Calculated properties

Sc$_2$BC$_2$ in I4/mmm, #139 by r²SCAN → bulk elastic modulus 148 GPa